Computed values

crystal, case, method, remark, result
amorphous oxide with a metal composition of In:Ga:Zn = 1:1:2, "Zn atom (bonded to 4 O; 3.30 Å from the defect) at interstitial H (charge -1; as a hydroxyl; nearest metals Zn at 2.4 Å, Zn at 2.5 Å, Zn at 2.6 Å, Zn at 2.7 Å and In at 2.8 Å)", LAK on r2SCAN geometries, "such values missed their lab check; a learned potential made the glass; it may ionize in a larger cell; metals trap two of the electrons, and in HSE06 such forms are almost never as stable as charge +1", C_Q(⁶⁷Zn) -19.7 MHz
amorphous InZnO_x (In/Zn = 1/5), "Zn atom (bonded to 4 O; 2.57 Å from the defect) at interstitial H (charge +1; as a hydroxyl; nearest metals Zn at 2.4 Å, Zn at 2.6 Å, Zn at 2.6 Å, Zn at 2.8 Å and Zn at 2.9 Å)", r2SCAN, "not checked against measurements; a learned potential made the glass; includes a lasting rearrangement of the glass; without the cell's charged background, about 0.2 eV higher per unit of positive charge; with the core hole its sign may differ", initial-state chemical shift of the Zn 1s binding energy from its mean in the defect-free film -0.28 eV; initial-state Zn 1s core-level binding energy shift relative to the same atom in the defect-free structure -0.01 eV
amorphous SiO2 with one OH group to six Si (modelled as Si36O75H6), "reaction Si-O + H2S → Si-SH + H-O of one molecule with one Si-O bond, at one 1.61 Å bond picked as typical, with the attacked Si bonded to 4 O, and the leaving O to 2 Si at an angle of 150° to the bond", PBE0-D3(BJ) on r2SCAN+rVV10 geometries, the same calculation in r2SCAN+rVV10 missed its lab check on reaction energies; the glass is a bond-switching model, "ΔrE relative to the infinitely separated molecule and glass, negative if exoergic 1.58 eV"
combined attack of HF and H₃O⁺ on a Zr(OH)₂F-OZr(OH)₃ cluster representing ZrO₂ with Zr–O bond rupture in aqueous medium, "3 further explicit waters, etchant at 1 mol/L, its parts already together, a path on which the metal first binds the new group", ωB97M-V/SMD//B3LYP-D4, "this method missed its lab check; includes the metal's uptake of water; the metal may hold too few waters; forms with a further bridge, which can be much lower, were left out", "Gibbs free energy of the reactant complex relative to the separated reactants at 25 °C -142.3 kJ/mol; Gibbs free energy of the first transition state (Zr-F bond formation) relative to the separated reactants at 25 °C -107.6 kJ/mol; TS2 free energy vs. free reactants (2 H transfers, 25 °C) -138.4 kJ/mol; ΔG(separated reactants → Zr-O cleavage TS3) at 25 °C -130.5 kJ/mol"